Calculated properties

LAK on r2SCAN geometries gives an O atom (bonded to 2 In, 1 Ga and 1 Zn; 2.85 Å from the defect) at interstitial H (charge +1; as a hydroxyl; nearest metals Zn at 2.2 Å, Ga at 2.4 Å, In at 2.7 Å, Ga at 2.8 Å and In at 2.9 Å) in InGaZnO4 in the amorphous phase (remark: such values missed their lab check; a learned potential made the glass) a quadrupole coupling C_Q of ¹⁷O of -1.55 MHz.